Simulation summary

ferroelectric orthorhombic hafnium oxide, titanium–aluminum complex (TiHf–AlHf), charge 0, spin 1/2, about C1 symmetry, nucleus: Hf with 7 O at 2.06 to 2.32 Å, 3.54 Å from the atom with the most spin by hybrid DFT (HSE06) (remark: a lower, rearranged state exists; the electron may be partly the host's own) → spin density integrated over the atom's Voronoi cell -0.001 electrons, d-orbital spin population in the atom's PAW sphere -0.001 electrons
4H-silicon carbide, nitrogen–chlorine complex (NC–ClC), 4H polytype, charge +1, spin 1/2, on the hexagonal site of C and the hexagonal site of C, about C1 symmetry, nucleus: Si with 4 C at 1.88 to 1.90 Å and 1 Si at 2.64 Å, 2.64 Å from the atom with the most spin by DD-PBE0 on HSE06 geometries → spin density integrated over the atom's Voronoi cell 0.056 electrons
HfZrO4 (space group Pc), Al on Zr's site next to C on O's site, polar orthorhombic phase, Hf and Zr in alternate (001) planes, charge 0, spin 1/2, on the O site with 1 Hf and 2 Zr at a mean 2.11 Å, about C1 symmetry, nucleus: Hf with 7 O at 2.03 to 2.84 Å and 1 C at 2.31 Å, 2.31 Å from the atom with the most spin by hybrid DFT (HSE06) → spin density integrated over the atom's Voronoi cell -0.001 electrons, s-projected spin magnetization within the atom's PAW sphere -0.001 electrons, d-orbital spin population in the atom's PAW sphere -0.003 electrons
diamond cubic Si (space group Fd-3m), Au on Si's site next to In on Si's site, charge -1, spin 1/2, about Cs symmetry, nucleus: Si with 4 Si at 2.35 to 2.37 Å, 2.36 Å from the atom with the most spin, mean of 2 alike by PBEsol on HSE06 geometries → spin density integrated over the atom's Voronoi cell 0.033 electrons